DFT results

| compound | symmetry | case | method | result |
|---|---|---|---|---|
| TiAlN2 | I41/amd | V_N–F complex, F coordination: 3 Al + 3 Ti | r2SCAN meta-GGA | vibrational energy ħω of F in the fixed host (lowest of three modes) 29 meV; vibrational energy ħω of F in the fixed host (middle of three modes) 34 meV; vibrational energy ħω of F in the fixed host (highest of three modes) 46 meV |
| cobalt metal (Co) | Fm-3m | F interstitial defect, ferromagnetic, energetically preferred site, F with 4 Co neighbors | RPBE | vibrational energy ħω of F in the fixed host (lowest of three modes) 53 meV; vibrational energy ħω of F in the fixed host (middle of three modes) 53 meV; vibrational energy ħω of F in the fixed host (highest of three modes) 53 meV |
| titanium disilicide (TiSi2) | Cmcm | V_Si–F complex, minimum-energy Si position, F coordination: 3 Ti + 3 Si | r2SCAN meta-GGA | vibrational energy ħω of F in the fixed host (lowest of three modes) 25 meV; vibrational energy ħω of F in the fixed host (middle of three modes) 42 meV; vibrational energy ħω of F in the fixed host (highest of three modes) 42 meV |
| tantalum disilicide (TaSi2) | P6222 | V_Ta–F complex, fluorine with 2 Si in its first coordination shell | r2SCAN meta-GGA | vibrational energy ħω of F in the fixed host (lowest of three modes) 21 meV; vibrational energy ħω of F in the fixed host (middle of three modes) 31 meV; vibrational energy ħω of F in the fixed host (highest of three modes) 50 meV |
| ruthenium monoaluminide (RuAl) | Pm-3m | F_i diffusion, at the top of the highest barrier on the 3D diffusion pathway, 3 Al and 2 Ru neighboring F | r2SCAN meta-GGA | vibrational energy ħω of F in the fixed host (lower of two modes across the path) 39 meV; vibrational energy ħω of F in the fixed host (higher of two modes across the path) 60 meV |
| Ru | P63/mmc | interstitial F, most stable site, F next to 4 Ru | r2SCAN meta-GGA | vibrational energy ħω of F in the fixed host (lowest of three modes) 60 meV; vibrational energy ħω of F in the fixed host (middle of three modes) 60 meV; vibrational energy ħω of F in the fixed host (highest of three modes) 77 meV |
| TiN | Fm-3m | F trapped at a vacancy of N, F next to 6 Ti and 12 N | r2SCAN meta-GGA | vibrational energy ħω of F in the fixed host (lowest of three modes) 32 meV; vibrational energy ħω of F in the fixed host (middle of three modes) 32 meV; vibrational energy ħω of F in the fixed host (highest of three modes) 32 meV |
| elemental silver (Ag) | Fm-3m | F interstitial defect, lowest-energy site, F coordinated by 6 Ag | r2SCAN meta-GGA | vibrational energy ħω of F in the fixed host (lowest of three modes) 33 meV; vibrational energy ħω of F in the fixed host (middle of three modes) 33 meV; vibrational energy ħω of F in the fixed host (highest of three modes) 33 meV |
| trinickel silicide (Ni3Si) | Pm-3m | F_i diffusion, at the top of the highest barrier on the 3D diffusion pathway, 4 Ni and 2 Si neighboring F | r2SCAN meta-GGA | vibrational energy ħω of F in the fixed host (lower of two modes across the path) 32 meV; vibrational energy ħω of F in the fixed host (higher of two modes across the path) 67 meV |
| nickel monoaluminide (NiAl) | Pm-3m | V_Ni–F complex, fluorine with 2 Al in its first coordination shell | r2SCAN meta-GGA | vibrational energy ħω of F in the fixed host (lowest of three modes) 19 meV; vibrational energy ħω of F in the fixed host (middle of three modes) 30 meV; vibrational energy ħω of F in the fixed host (highest of three modes) 32 meV |
| hafnium mononitride (HfN) | Fm-3m | V_N–F complex, fluorine with 6 Hf in its first coordination shell | r2SCAN meta-GGA | vibrational energy ħω of F in the fixed host (lowest of three modes) 20 meV; vibrational energy ħω of F in the fixed host (middle of three modes) 20 meV; vibrational energy ħω of F in the fixed host (highest of three modes) 20 meV |
| PtAl2 | Fm-3m | F migration by the interstitial mechanism, at the highest saddle for diffusion in three dimensions, F next to 3 Al | r2SCAN meta-GGA | vibrational energy ħω of F in the fixed host (lower of two modes across the path) 22 meV; vibrational energy ħω of F in the fixed host (higher of two modes across the path) 41 meV |